Simulation summary

O/Rh(1 ML)/Os(0001) (ε = +3%) / HSE06 (free layers: 2, k points: 16, layers: 4) / O adsorption energy at 1/4 ML coverage: -1.84 eV / work function at 1/4 ML relative to the clean surface: 0.53 eV